Simulation summary

According to PBEsol on r2SCAN+rVV10 geometries, a slab model of the orthorhombic Pca21 ZrO2 (101) surface (free-standing, 12 cation layers) (c as polar axis, F⁻ bound to the positive polar surface and F on O sites of the negative one, areal density 1 per 37 Å² each) (remark: not checked against measurements; rough, as the bare film leaves this phase) has a formation energy per surface charge pair from the bare film and HF, with H2O as byproduct (negative values are favorable) of -3.616 eV.